Relaxed structures from a DFT study of randomly placed I atoms on Mo sites in Mo (Im-3m); 3.0 per 100 lattice sites

They can include metastable forms, forms that only their symmetry keeps from distorting, and reference structures, such as a clean host or a free molecule. Many lattices were held, and may come from another functional. Learned potentials proposed many of the starting structures, and made any amorphous part.

A periodic cell (6 I and 194 Mo atoms), relaxed in PBEsol with the lattice free:
200
Lattice="-3.1279 -6.2587 -12.5236 3.1332 -12.5264 6.265 -14.1052 -1.5647 4.7038" pbc="T T T"
Mo -4.69 -7.828 -10.954
Mo -6.237 -9.389 -9.394
Mo -3.134 -9.388 -9.376
Mo -6.252 -6.25 -9.383
Mo -3.124 -6.255 -9.393
Mo -7.819 -10.946 -7.885
Mo -1.573 -14.087 -7.822
Mo -4.69 -10.959 -7.833
Mo -1.553 -10.956 -7.824
Mo -14.144 -7.799 -7.772
Mo -7.811 -7.815 -7.819
Mo -4.695 -7.825 -7.827
Mo -1.57 -7.818 -7.809
Mo -4.697 -4.695 -7.826
Mo -10.946 -7.832 -7.738
Mo -3.126 -15.65 -6.259
Mo -6.248 -15.65 -6.26
Mo -6.23 -12.553 -6.277
Mo -9.421 -12.543 -6.28
Mo -3.111 -12.526 -6.257
Mo -9.415 -9.368 -6.26
Mo -6.234 -9.358 -6.287
Mo -3.123 -9.393 -6.262
Mo -9.402 -6.264 -6.26
Mo -6.266 -6.252 -6.262
Mo -3.137 -6.266 -6.261
Mo -0.017 -18.766 -6.247
Mo -12.542 -12.536 -6.228
Mo -15.681 -9.388 -6.227
Mo -12.546 -9.385 -6.189
Mo -12.545 -6.31 -6.239
Mo -7.825 -17.154 -4.7
Mo -4.679 -17.205 -4.693
Mo -1.56 -17.223 -4.692
Mo -14.097 -14.096 -4.669
Mo -10.975 -14.086 -4.701
Mo -7.817 -14.141 -4.689
Mo -4.685 -14.091 -4.704
Mo -1.565 -14.088 -4.689
Mo -14.102 -10.955 -4.667
Mo -11.022 -10.962 -4.668
I -7.826 -10.96 -4.697
Mo -1.565 -10.953 -4.695
Mo -4.629 -10.949 -4.695
Mo -14.109 -7.83 -4.666
Mo -10.958 -7.824 -4.663
Mo -7.822 -7.765 -4.686
Mo -4.683 -7.813 -4.699
Mo -1.561 -7.821 -4.683
Mo -7.815 -4.698 -4.696
Mo -4.695 -4.695 -4.693
Mo -1.572 -4.694 -4.709
Mo -9.416 -15.644 -3.174
Mo -9.421 -18.701 -3.121
Mo -6.226 -18.735 -3.103
Mo -0.006 -15.657 -3.123
Mo -12.548 -15.65 -3.131
Mo -6.249 -15.646 -3.124
Mo -3.129 -15.648 -3.13
Mo -6.244 -12.551 -3.106
Mo -12.542 -12.531 -3.105
Mo -9.431 -12.54 -3.103
Mo -3.119 -12.53 -3.133
Mo -0.009 -12.519 -3.126
Mo -12.549 -9.4 -3.114
Mo -9.428 -9.361 -3.09
Mo -6.24 -9.361 -3.116
Mo -3.115 -9.384 -3.133
Mo -0.003 -9.405 -3.131
Mo -15.675 -6.256 -3.129
Mo -12.544 -6.27 -3.112
Mo -3.142 -6.268 -3.137
Mo -9.409 -6.247 -3.135
Mo -6.268 -6.25 -3.12
Mo -6.256 -3.145 -3.146
Mo -3.144 -3.125 -3.138
Mo -14.106 -17.219 -1.559
Mo -10.991 -17.235 -1.584
Mo -7.794 -17.228 -1.572
Mo -4.687 -17.223 -1.57
Mo -14.105 -14.085 -1.555
Mo -10.987 -14.058 -1.587
Mo -7.801 -14.067 -1.574
Mo -4.686 -14.094 -1.581
Mo -1.572 -14.09 -1.564
Mo -4.683 -10.959 -1.619
Mo -1.551 -10.965 -1.574
Mo -14.106 -7.835 -1.57
Mo -10.956 -7.826 -1.561
Mo -4.696 -7.824 -1.58
Mo -1.575 -7.839 -1.56
Mo -14.107 -4.698 -1.561
Mo -10.954 -4.691 -1.561
Mo -7.829 -4.711 -1.578
Mo -4.699 -4.691 -1.567
Mo -1.634 -4.702 -1.566
Mo -1.582 -1.555 -1.568
Mo -14.104 -10.963 -1.549
Mo -7.832 -10.954 -1.515
Mo -10.981 -10.944 -1.55
Mo -7.826 -7.827 -1.549
Mo -6.225 -3.157 -0.052
Mo -9.42 -3.143 -0.086
Mo -12.544 -18.793 0.016
Mo -12.604 -15.66 0.021
I -9.402 -15.651 0.009
Mo -6.21 -15.669 -0.005
Mo -3.12 -15.665 -0.001
Mo 0.009 -15.659 0.003
Mo -12.546 -12.519 0.012
Mo -9.419 -12.471 0.014
Mo -6.284 -12.546 -0.009
Mo -3.106 -12.547 -0.028
Mo 0.009 -12.527 -0.009
Mo -12.541 -9.393 0.008
Mo -9.42 -9.388 0.013
Mo -6.296 -9.355 -0.013
Mo -3.107 -9.365 -0.03
Mo 0.004 -9.394 0.003
Mo -12.541 -6.257 -0.044
Mo -9.403 -6.278 -0.018
Mo -6.273 -6.255 -0.002
Mo -3.14 -6.254 0.002
Mo -0.025 -6.288 0.031
Mo -3.124 -3.128 0.002
Mo -0.032 -3.109 0.029
Mo -10.947 -7.865 1.543
Mo -14.128 -7.85 1.547
Mo -14.141 -4.672 1.541
Mo -10.991 -4.72 1.518
I -7.738 -1.471 1.477
Mo -10.994 -17.254 1.6
Mo -7.808 -17.244 1.605
Mo -10.999 -14.066 1.6
Mo -7.814 -14.071 1.591
Mo -4.687 -14.144 1.561
Mo -1.551 -14.1 1.559
Mo 1.565 -14.095 1.573
Mo -10.97 -10.96 1.579
Mo -7.889 -10.953 1.579
I -4.697 -10.959 1.568
Mo -1.502 -10.954 1.566
Mo 1.568 -10.97 1.565
Mo -7.821 -7.841 1.57
Mo -4.687 -7.772 1.561
Mo -1.555 -7.818 1.568
Mo -7.814 -4.771 1.555
Mo -4.682 -4.711 1.567
Mo -1.569 -4.694 1.57
Mo -4.623 -1.571 1.557
Mo -6.273 -15.667 3.13
Mo -3.107 -12.551 3.148
Mo -12.535 -12.528 3.137
Mo -6.304 -12.548 3.14
Mo 0.004 -12.529 3.133
Mo -12.548 -9.465 3.141
Mo -9.417 -9.398 3.141
Mo 0.016 -9.391 3.132
I -12.54 -6.269 3.143
Mo -9.327 -6.338 3.134
Mo -6.262 -6.273 3.131
Mo -3.121 -6.256 3.126
Mo -0.007 -6.272 3.147
Mo -6.175 -3.14 3.138
Mo -12.623 -3.044 3.143
Mo -12.553 -15.655 3.158
Mo -9.41 -15.655 3.195
Mo -9.414 -12.527 3.158
Mo -6.297 -9.377 3.164
Mo -3.104 -9.366 3.159
I -9.513 -3.238 3.233
Mo -4.696 -14.095 4.633
Mo -10.972 -14.087 4.713
Mo -7.84 -14.081 4.689
Mo -1.558 -14.083 4.678
Mo -10.968 -10.968 4.708
Mo -7.838 -10.958 4.712
Mo 1.566 -10.953 4.701
Mo -4.692 -10.938 4.747
Mo -1.546 -10.941 4.695
Mo -10.941 -7.862 4.738
Mo -7.812 -7.851 4.714
Mo -4.694 -7.815 4.697
Mo -1.568 -7.826 4.692
Mo -7.805 -4.743 4.746
Mo -11.001 -4.725 4.785
Mo -6.301 -12.488 6.231
Mo -3.081 -12.478 6.232
Mo -9.428 -15.656 6.254
Mo -9.412 -12.521 6.281
Mo 0.008 -12.516 6.257
Mo -12.536 -9.402 6.279
Mo -9.412 -9.4 6.27
Mo -6.291 -9.38 6.269
Mo -12.556 -6.277 6.347
Mo -10.999 -14.074 7.825
Mo -7.923 -14.068 7.814
Mo -10.968 -10.958 7.838
Mo -7.85 -10.949 7.828
Mo -9.424 -12.508 9.414

A periodic cell (6 I and 194 Mo atoms), relaxed in PBEsol with the lattice free:
200
Lattice="0.0101 -6.2646 -12.5273 -12.525 -6.2555 3.1374 -6.2697 12.5323 -6.2604" pbc="T T T"
Mo -7.847 4.681 -17.251
Mo -15.653 0.024 -15.655
Mo -9.404 0.022 -15.652
Mo -12.528 3.141 -15.657
Mo -9.398 3.137 -15.659
Mo -6.262 3.083 -15.665
Mo -12.529 0.033 -15.637
I -6.26 6.271 -15.646
Mo -17.193 -1.577 -14.116
Mo -14.08 -1.555 -14.086
Mo -7.878 -1.554 -14.082
I -4.693 -1.559 -14.104
Mo -10.968 -1.545 -14.088
Mo -17.202 1.604 -14.115
Mo -14.086 1.59 -14.094
Mo -10.96 1.575 -14.09
Mo -7.835 1.572 -14.087
Mo -4.679 1.624 -14.088
Mo -10.971 4.7 -14.081
Mo -7.855 4.681 -14.069
Mo -9.397 -3.131 -12.573
Mo -12.497 -6.257 -12.514
Mo -15.612 -6.225 -12.53
Mo -6.264 -3.162 -12.501
Mo -3.085 -3.163 -12.506
Mo -15.651 -3.11 -12.516
Mo -12.522 -3.124 -12.518
Mo -15.587 0.011 -12.527
Mo -12.528 0.004 -12.517
Mo -9.406 0.023 -12.537
Mo -6.285 0.023 -12.509
Mo -3.099 0.027 -12.498
Mo -15.654 3.144 -12.52
Mo -12.522 3.142 -12.528
Mo -6.267 3.14 -12.537
Mo -9.398 3.155 -12.548
Mo -9.404 6.274 -12.523
Mo -6.265 6.27 -12.455
Mo -10.953 -7.834 -10.964
Mo -7.811 -7.831 -10.962
Mo -4.696 -7.835 -10.959
Mo -14.088 -4.688 -10.961
Mo -10.978 -4.725 -10.981
Mo -7.788 -4.724 -10.982
Mo -4.684 -4.704 -10.96
Mo -1.582 -4.672 -10.988
Mo -14.09 -1.556 -10.96
Mo -10.985 -1.529 -10.979
Mo -7.809 -1.547 -10.983
Mo -14.091 1.581 -10.954
Mo -10.976 1.576 -10.976
Mo -7.827 1.581 -11.03
Mo -4.684 1.58 -10.965
Mo -14.091 4.709 -10.958
Mo -10.955 4.7 -10.955
Mo -7.824 4.708 -10.966
Mo -7.838 7.844 -10.95
Mo -14.015 -7.821 -10.948
Mo -17.197 -1.578 -10.921
Mo -4.669 -1.571 -10.92
Mo -17.202 1.612 -10.935
Mo -4.693 4.702 -10.944
Mo -9.421 3.151 -9.491
Mo -12.501 -9.391 -9.391
Mo -9.386 -9.392 -9.387
Mo -12.513 -6.258 -9.387
Mo -9.388 -6.33 -9.382
Mo -6.247 -6.268 -9.395
Mo -3.188 -6.265 -9.4
Mo -15.652 -3.109 -9.387
Mo -12.594 -3.118 -9.39
I -9.392 -3.145 -9.405
Mo -6.192 -3.149 -9.385
Mo -3.119 -3.136 -9.385
Mo -15.653 0.013 -9.402
Mo -12.524 0.021 -9.393
Mo -9.419 0.039 -9.431
Mo -6.202 -0.045 -9.424
Mo -3.103 -0.001 -9.389
Mo -15.673 3.148 -9.404
Mo -12.555 3.16 -9.413
Mo -6.213 3.165 -9.44
Mo -12.529 6.278 -9.396
Mo -9.404 6.295 -9.406
Mo -6.281 6.271 -9.394
Mo -6.279 9.405 -9.399
I -7.71 1.474 -7.907
Mo -14.112 1.572 -7.895
Mo -11.022 4.753 -7.855
Mo -14.079 -7.814 -7.819
Mo -10.948 -7.821 -7.824
Mo -7.819 -7.834 -7.823
Mo -14.094 -4.7 -7.818
Mo -10.982 -4.713 -7.79
Mo -7.785 -4.722 -7.798
Mo -4.688 -4.703 -7.815
Mo -1.585 -4.67 -7.806
Mo -14.105 -1.56 -7.826
Mo -7.811 -1.625 -7.793
Mo -4.671 -1.579 -7.825
Mo -1.563 -1.56 -7.818
Mo -10.994 -1.549 -7.805
Mo -17.229 1.586 -7.823
Mo -11.058 1.579 -7.844
Mo -4.624 1.568 -7.822
Mo -17.227 4.711 -7.821
Mo -14.11 4.723 -7.829
Mo -4.686 4.708 -7.829
Mo -7.821 4.802 -7.843
Mo -10.972 7.846 -7.83
Mo -4.765 7.838 -7.833
Mo -7.827 7.858 -7.828
Mo -12.515 -9.315 -6.262
Mo -12.516 -6.256 -6.264
Mo -6.264 -6.259 -6.263
Mo -15.642 -3.129 -6.268
Mo -12.515 -3.137 -6.25
Mo -6.241 -3.146 -6.25
Mo -3.121 -3.13 -6.261
Mo 0.005 -3.127 -6.26
Mo -15.687 -0.014 -6.287
Mo -12.516 -0.029 -6.278
Mo -3.114 -0.008 -6.258
Mo -6.166 3.148 -6.257
Mo -3.108 3.122 -6.261
Mo -15.686 3.178 -6.288
Mo -12.59 3.158 -6.289
Mo -15.671 6.289 -6.262
Mo -12.545 6.296 -6.262
Mo -9.398 6.349 -6.265
Mo -6.268 6.285 -6.265
Mo -9.403 9.411 -6.262
Mo -6.278 9.404 -6.263
Mo -9.39 -6.269 -6.249
Mo -9.39 -3.151 -6.182
Mo -9.394 -0.098 -6.242
Mo -6.212 -0.056 -6.231
I -9.496 3.256 -6.177
Mo -4.694 4.697 -4.754
Mo -10.95 -7.811 -4.685
Mo -14.083 -4.692 -4.687
Mo -10.96 -4.697 -4.676
Mo -7.824 -4.701 -4.681
Mo -4.691 -4.699 -4.697
Mo -14.082 -1.623 -4.695
Mo -10.95 -1.568 -4.688
Mo -7.814 -1.577 -4.67
Mo -4.693 -1.566 -4.689
Mo -1.56 -1.561 -4.695
Mo -10.923 1.543 -4.652
I -14.103 1.571 -4.674
Mo -4.673 1.564 -4.684
Mo -1.562 1.565 -4.691
Mo -17.232 4.716 -4.704
Mo -7.81 4.748 -4.653
Mo -14.111 4.787 -4.686
Mo -11.014 4.758 -4.65
Mo -14.106 7.846 -4.69
Mo -7.836 7.842 -4.693
Mo -4.7 7.826 -4.705
Mo -10.972 7.852 -4.689
Mo -7.821 1.555 -4.601
Mo -3.099 3.102 -3.151
Mo -6.295 6.299 -3.157
Mo -12.52 -6.256 -3.138
Mo -9.387 -6.266 -3.125
Mo -12.518 -3.137 -3.113
Mo -9.39 -3.133 -3.119
Mo -6.257 -3.129 -3.123
Mo -3.126 -3.128 -3.131
Mo -15.68 -0.014 -3.108
Mo -12.489 -0.024 -3.098
Mo -9.387 -0.015 -3.104
Mo -6.269 -0.008 -3.126
Mo -3.131 -0.01 -3.137
Mo -9.395 3.133 -3.056
Mo -6.283 3.099 -3.135
Mo -15.692 3.176 -3.093
Mo -12.514 3.171 -3.097
Mo -10.962 -4.691 -1.559
Mo -7.827 -4.688 -1.562
Mo -14.094 -1.566 -1.558
Mo -10.958 -1.56 -1.566
Mo -7.83 -1.567 -1.558
Mo -4.688 -1.57 -1.559
Mo -1.568 -1.565 -1.575
Mo -4.694 1.499 -1.556
Mo -7.82 1.553 -1.551
Mo -1.562 1.566 -1.576
Mo -14.092 1.579 -1.496
Mo -10.969 1.565 -1.549
Mo -12.523 -6.255 0.002
Mo -12.512 -3.124 0.003
Mo -9.391 -3.13 0.015
Mo -6.26 -3.124 0.005
Mo -9.394 -0.003 0.004
Mo -6.269 -0.01 0.006
Mo -3.138 -0.01 -0.001
Mo -10.957 -4.683 1.559
Mo -12.528 -6.254 3.07

A periodic cell (6 I and 194 Mo atoms), relaxed in PBEsol with the lattice free:
200
Lattice="-0.0025 12.5256 6.2632 -0.002 6.2625 -12.5255 -15.6533 0.0035 -0.0007" pbc="T T T"
Mo -12.538 6.272 -12.511
Mo -9.383 6.267 -12.514
Mo -3.132 6.261 -12.524
Mo -0.006 6.261 -12.522
Mo -14.09 7.83 -10.968
Mo -10.961 7.83 -10.961
Mo -7.831 7.829 -10.968
Mo -4.704 7.838 -10.955
Mo -1.559 7.837 -10.955
Mo -15.647 6.275 -9.393
Mo -12.52 6.267 -9.39
Mo -9.4 6.276 -9.4
Mo -6.272 6.274 -9.388
Mo -3.139 6.327 -9.393
Mo -15.647 9.389 -9.383
Mo -12.526 9.393 -9.389
Mo -9.395 9.397 -9.386
Mo -6.267 9.395 -9.39
Mo -3.136 9.384 -9.385
Mo -15.623 12.499 -9.366
Mo -12.518 12.512 -9.389
Mo -9.392 12.515 -9.394
Mo -6.275 12.52 -9.392
Mo -3.158 12.498 -9.37
Mo -10.986 4.731 -7.856
Mo -14.091 4.705 -7.825
Mo -7.817 4.741 -7.849
Mo -4.707 4.74 -7.814
Mo -1.541 4.721 -7.811
Mo -14.085 7.833 -7.832
Mo -10.966 7.84 -7.838
Mo -7.83 7.844 -7.837
Mo -4.704 7.845 -7.824
Mo -1.56 7.833 -7.826
Mo -14.088 10.965 -7.836
Mo -10.964 10.956 -7.828
Mo -7.834 10.962 -7.844
Mo -4.693 10.957 -7.846
Mo -1.567 10.953 -7.823
Mo -14.082 14.096 -7.822
Mo -10.96 14.079 -7.818
Mo -7.84 14.098 -7.839
Mo -4.711 14.089 -7.84
Mo -1.559 14.088 -7.78
Mo -15.643 3.137 -6.263
Mo -12.584 3.148 -6.267
Mo -6.211 3.137 -6.256
Mo -3.138 3.131 -6.258
Mo -12.539 6.27 -6.262
Mo -9.384 6.33 -6.263
Mo -6.252 6.263 -6.263
Mo -3.127 6.281 -6.263
Mo -0.007 6.26 -6.265
Mo -12.52 9.398 -6.26
Mo -9.393 9.397 -6.259
Mo -6.264 9.383 -6.265
Mo -3.135 9.402 -6.261
Mo -0.005 9.386 -6.263
Mo -15.652 12.523 -6.251
Mo -12.532 12.527 -6.265
Mo -9.4 12.523 -6.275
Mo -6.259 12.525 -6.323
Mo -3.133 12.514 -6.263
Mo -15.647 15.667 -6.264
Mo -12.529 15.655 -6.259
Mo -9.395 15.653 -6.258
Mo -6.271 15.67 -6.282
Mo -3.139 15.654 -6.311
Mo -4.708 14.086 -4.753
Mo -14.09 4.717 -4.693
Mo -10.987 4.73 -4.666
Mo -7.815 4.731 -4.674
Mo -4.712 4.732 -4.704
Mo -1.536 4.733 -4.711
Mo -14.086 7.833 -4.696
Mo -10.964 7.844 -4.699
Mo -7.832 7.835 -4.693
Mo -4.698 7.829 -4.71
Mo -1.562 7.842 -4.7
Mo -7.854 10.939 -4.729
Mo -4.677 10.925 -4.734
Mo -1.55 10.945 -4.71
Mo -14.092 10.96 -4.704
Mo -10.968 10.957 -4.705
Mo -14.079 14.088 -4.701
Mo -10.976 14.091 -4.711
Mo -7.864 14.111 -4.738
Mo -1.527 14.066 -4.734
Mo -14.083 17.227 -4.699
Mo -10.969 17.228 -4.709
Mo -7.846 17.242 -4.711
Mo -4.727 17.262 -4.731
Mo -1.541 17.255 -4.725
Mo -15.644 6.265 -3.151
Mo -9.453 12.521 -3.151
Mo -9.408 15.669 -3.199
Mo -6.335 15.74 -3.151
I -3.133 15.657 -3.156
Mo -15.59 3.133 -3.125
Mo -12.53 3.136 -3.122
Mo -9.39 3.14 -3.06
Mo -6.323 3.126 -3.121
I -3.123 3.139 -3.103
Mo -12.521 6.262 -3.133
Mo -9.398 6.266 -3.124
Mo -6.265 6.263 -3.14
Mo -3.135 6.314 -3.139
Mo -6.267 9.327 -3.133
Mo -15.643 9.398 -3.144
Mo -12.532 9.39 -3.142
Mo -9.397 9.385 -3.144
Mo -3.132 9.391 -3.144
Mo -15.647 12.524 -3.123
Mo -12.523 12.536 -3.142
I -6.272 12.543 -3.127
Mo -3.055 12.45 -3.136
Mo -15.593 15.666 -3.138
Mo -12.534 15.665 -3.139
Mo -14.073 1.565 -1.567
Mo -10.964 1.575 -1.551
Mo -7.842 1.56 -1.557
Mo -14.081 4.708 -1.559
Mo -10.967 4.705 -1.554
Mo -7.831 4.707 -1.55
Mo -14.083 7.837 -1.566
Mo -10.957 7.823 -1.575
Mo -7.837 7.821 -1.563
Mo -4.706 7.832 -1.562
Mo -1.559 7.841 -1.622
Mo -10.977 10.944 -1.627
Mo -7.846 10.924 -1.55
Mo -14.097 10.963 -1.573
Mo -1.557 10.951 -1.568
Mo -14.09 14.081 -1.566
Mo -10.989 14.079 -1.592
Mo -7.839 14.083 -1.562
Mo -4.733 1.537 -1.534
Mo -1.529 1.539 -1.531
Mo -4.726 4.73 -1.533
Mo -1.534 4.725 -1.537
Mo -4.676 10.93 -1.543
Mo -4.688 14.095 -1.534
Mo -1.53 14.075 -1.547
Mo -6.263 0.009 0.001
Mo -15.641 3.121 0.01
Mo -12.522 3.135 0.011
Mo -9.396 3.132 0.007
Mo -6.267 3.132 0.015
Mo -15.628 6.238 -0.029
Mo -12.522 6.25 -0.011
Mo -3.157 6.247 -0.02
Mo -9.385 6.256 0.001
Mo -6.269 6.257 -0.01
Mo -15.64 9.425 -0.036
Mo -12.537 9.365 -0.036
Mo -9.367 9.369 -0.035
Mo -6.263 9.391 -0.004
Mo -3.157 9.416 -0.028
Mo -12.569 12.548 -0.02
Mo -9.37 12.475 -0.016
Mo -3.131 12.523 -0.003
Mo -0.01 12.543 -0.005
I -9.385 15.658 -0.014
Mo -3.135 3.127 0.056
Mo -6.245 12.526 0.061
Mo -1.562 4.638 1.578
Mo -14.085 4.69 1.564
Mo -10.958 4.695 1.567
Mo -7.829 4.692 1.562
Mo -4.707 4.696 1.575
Mo -14.033 7.823 1.572
Mo -10.965 7.768 1.569
Mo -7.823 7.821 1.566
Mo -4.762 7.825 1.566
I -1.567 7.823 1.568
Mo -7.779 10.945 1.582
Mo -14.136 10.972 1.567
I -10.967 10.954 1.576
Mo -4.706 10.951 1.57
Mo -1.561 11.017 1.561
Mo -14.092 14.102 1.565
Mo -10.98 14.143 1.59
Mo -7.818 14.074 1.594
Mo -4.711 14.07 1.562
Mo -1.546 14.074 1.554
Mo -6.267 9.393 3.137
Mo -15.652 12.537 3.139
Mo -6.263 12.525 3.135
Mo -3.14 12.477 3.136
Mo -15.637 9.419 3.158
Mo -12.544 9.367 3.165
Mo -9.367 9.36 3.159
Mo -3.158 9.423 3.156
Mo -9.379 12.546 3.169
Mo -12.551 12.555 3.163
Mo -4.701 10.949 4.696
Mo -14.1 10.959 4.703
Mo -7.819 10.962 4.705
Mo -1.558 10.964 4.701
Mo -10.966 10.963 4.754
